Computed values

Within r2SCAN meta-GGA, the (101) surface of Co2Ni3Cu [P4/mmm] (ending in CoNi over NiCu) is found to have a moment within spheres of topmost atoms (Co) of 2.09 μB and a moment within spheres of topmost atoms (Ni) of 0.78 μB.